Crystal  Space group  Functional  Result
Y₂O₃ (yttria)  P2₁/m  r²SCAN + SOC  valence-band spin-splitting energy 0.00 meV; VB spin-splitting coefficient α 0.00 eV Å; spin splitting of the conduction band 0.00 meV; conduction band spin splitting parameter αc 0.00 eV Å
Ga1 Te3 Y1  Ama2  r²SCAN + SOC  valence-band spin-splitting energy 2 meV; VB spin-splitting coefficient α 0.14 eV Å; spin splitting of the conduction band 13 meV; conduction band spin splitting parameter αc 0.55 eV Å
Ge8Te7Se  R3m  r²SCAN + SOC  valence-band spin-splitting energy 170 meV; spin splitting of the conduction band 11 meV; conduction band spin splitting parameter αc 0.35 eV Å
ZnTa2O6  Pbcn  r²SCAN + SOC  valence-band spin-splitting energy 0.00 meV; VB spin-splitting coefficient α 0.00 eV Å; spin splitting of the conduction band 0.00 meV; conduction band spin splitting parameter αc 0.00 eV Å
C₈H₆MoO₃  P2₁/c  r²SCAN + SOC  valence-band spin-splitting energy 0.00 meV; VB spin-splitting coefficient α 0.00 eV Å; spin splitting of the conduction band 0.00 meV; conduction band spin splitting parameter αc 0.00 eV Å
Rb2NaTlBr4  P2/m  r²SCAN + SOC  valence-band spin-splitting energy 0.00 meV; VB spin-splitting coefficient α 0.00 eV Å; spin splitting of the conduction band 0.00 meV; conduction band spin splitting parameter αc 0.00 eV Å
C₁₇H₁₆N₂O₄S  P-1  r²SCAN + SOC  valence-band spin-splitting energy 0.00 meV; VB spin-splitting coefficient α 0.00 eV Å; spin splitting of the conduction band 0.00 meV; conduction band spin splitting parameter αc 0.00 eV Å
AcPtBr  P-3m1  r²SCAN + SOC  valence-band spin-splitting energy 0.00 meV; VB spin-splitting coefficient α 0.00 eV Å; spin splitting of the conduction band 0.00 meV; conduction band spin splitting parameter αc 0.00 eV Å